Q: What does SevenNet-0 (machine-learned potential) give for Ru2GeSi [Fm-3m]?
A: The formation energy is -0.39 eV/atom.

Q: What does PET-OMAD-S (machine-learned potential) give for 2H-SiC (started as wurtzite)?
A: The formation energy is -0.27 eV/atom.
Experiment gives SiC (phase not stated) a formation enthalpy of -65.3 kJ/mol (298 K).

Task: estimate the GGA-PBE result for VNbCP [R3m].
Answer: formation energy -0.62 eV/atom

Task: estimate the GGA-PBE result for Ir2P [Fm-3m].
Answer: formation energy -0.40 eV/atom